Compound, Space group, Case, Method, Result
tetragonal CsRb2ReO4, I-4, +2.4% biaxial (001) strain at constant perpendicular cell length, hybrid DFT (HSE06), computed minimum direct band gap 3.311 eV; strain-induced change in total energy 6.137 meV/atom; average in-plane stress (σxx + σyy)/2 (tensile > 0) 1.679 GPa
monoclinic TaVPd10, C2/m, -, DFT (r2SCAN), magnetic moment 0.15 μB/atom
tetragonal Nb2Hf2GeSi, P4mm, with the lattice vectors of Nb2Ti2GeSi, DFT-PBEsol, density of states within about 0.2 eV of the Fermi energy 0.546 states/eV per atom
monoclinic CaGeTe2, Pm, -, DFT-PBEsol, ΔHf -0.84 eV atom⁻¹